Q: What does optB86b-vdW give for CaV<sub>2</sub>O<sub>6</sub> (P-31m, #162)?
A: The computed band gap is 1.70 eV.

Q: What does SCAN0 give for InSbTe<sub>2</sub> (C2/m, #12) (at 2 GPa)?
A: The computed band gap is 1.17 eV.

Task: estimate the LAK result for Pt4Te (P-421c) (on the lattice of Pt4Se).
Answer: computed band gap 0.00 eV

Task: estimate the HSE12 result for Pd<sub>6</sub>PTe<sub>2</sub> (I4mm, #107).
Answer: computed band gap 0.00 eV

Task: estimate the GW (G₀W₀@PBEsol) result for HfSnS4 (P-3m1).
Answer: computed band gap 1.85 eV

Q: What does hybrid DFT (HSE06) give for Al<sub>4</sub>BP<sub>5</sub> (R3m, #160)?
A: The computed band gap is 1.88 eV.

Task: estimate the hybrid DFT (HSE06) result for CsKCuBrCl<sub>6</sub> (P4/nmm, #129).
Answer: computed band gap 1.46 eV

Q: What does PBEsol+DMFT give for MnFe<sub>3</sub>Co<sub>2</sub>Pt<sub>4</sub> (Pmm2, #25)?
A: The computed band gap is 0.00 eV.

Task: estimate the r²SCAN+rVV10 result for ordered In<sub>0.2</sub>Ga<sub>0.4</sub>Al<sub>0.4</sub>P (I-4m2, #119) (-4.5% (001) biaxial strain).
Answer: computed band gap 1.29 eV

Q: What does sX-LDA give for Ca3GeSe4 (P4/mmm)?
A: The computed band gap is 1.26 eV.

Task: estimate the MVS result for ordered Ga<sub>0.625</sub>Al<sub>0.375</sub>Te<sub>0.375</sub>Se<sub>0.625</sub> (P3m1, #156).
Answer: computed band gap 1.30 eV

Task: estimate the HSE06+D3 result for SiHBr<sub>3</sub> (P6<sub>3</sub>, #173) (at 4 GPa).
Answer: computed band gap 5.53 eV